DFT results

In3MnBr5 (space group I4/mcm) / r2SCAN+U+rVV10 / occupied Br 4p band center relative to the valence band maximum -2.95 eV
MnYCsCl6 (space group P312) / r2SCAN+U+rVV10 / occupied Cl 3p band center relative to the valence band maximum -2.00 eV
AgUBr6 (space group P-31m) / r2SCAN+rVV10 / occupied Br 4p band center relative to the valence band maximum -2.09 eV
Ba2GeTe3 (space group C2/c) / r2SCAN+rVV10 / occupied Te 5s band center relative to the valence band maximum -9.86 eV / 5p-projected electron count per Te site in the occupied bands 5.0 / occupied Te 5p band center relative to the valence band maximum -1.30 eV
PuCuRbS3 (space group Cmcm) / r2SCAN+rVV10 / occupied Pu 5f band center relative to the valence band maximum -1.44 eV / 3p-projected electron count per S site in the occupied bands 4.7 / occupied S 3p band center relative to the valence band maximum -2.83 eV
MnSbSe2Cl (space group C2/m) / r2SCAN+rVV10 / occupied Se 4p band center relative to the valence band maximum -2.99 eV / 3p-projected electron count per Cl site in the occupied bands 5.6 / occupied Cl 3p band center relative to the valence band maximum -3.22 eV
RbNaGa2Cl8 (space group R-3) / r2SCAN+rVV10 / occupied Cl 3p band center relative to the valence band maximum -1.14 eV
Ag2CdSiSe3S (space group Cm) / r2SCAN+rVV10 / occupied Se 4p band center relative to the valence band maximum -3.00 eV / 3p-projected electron count per S site in the occupied bands 4.9 / occupied S 3p band center relative to the valence band maximum -3.57 eV
LaRbCs2Br6 (space group P21/c) / r2SCAN+rVV10 / occupied La 4f band center relative to the valence band maximum -0.37 eV / 4p-projected electron count per Br site in the occupied bands 5.6 / occupied Br 4p band center relative to the valence band maximum -0.62 eV
Rb2UI6 (space group P21/c) / r2SCAN+U / occupied I 5p band center relative to the valence band maximum -1.18 eV
CrRbP2SeS6 (space group C2) / r2SCAN+rVV10 / occupied Se 4p band center relative to the valence band maximum -2.61 eV / 3p-projected electron count per S site in the occupied bands 4.6 / occupied S 3p band center relative to the valence band maximum -2.43 eV
VCoTlCl6 (space group C2) / r2SCAN+U+rVV10 / occupied V 3d band center relative to the valence band maximum -1.80 eV / 3p-projected electron count per Cl site in the occupied bands 5.5 / occupied Cl 3p band center relative to the valence band maximum -2.50 eV
Ba2LaInSe4 (space group P2/m) / r2SCAN+rVV10 / occupied In 5s band center relative to the valence band maximum -3.17 eV / 5p-projected electron count per In site in the occupied bands 1.1 / 4p-projected electron count per Se site in the occupied bands 5.0 / occupied Se 4p band center relative to the valence band maximum -2.81 eV
MnTl2CsCl5 (space group I4/mcm) / r2SCAN+U+rVV10 / occupied Mn 3d band center relative to the valence band maximum -2.84 eV / 3p-projected electron count per Cl site in the occupied bands 5.6 / occupied Cl 3p band center relative to the valence band maximum -1.99 eV
ordered K0.5Na0.5InBr3 (space group R3) / r2SCAN+rVV10 / occupied Br 4p band center relative to the valence band maximum -2.38 eV
UBa2Rb3Se6 (space group C2/m) / r2SCAN+rVV10 / occupied U 5f band center relative to the valence band maximum -0.52 eV / 4p-projected electron count per Se site in the occupied bands 5.0 / occupied Se 4p band center relative to the valence band maximum -1.17 eV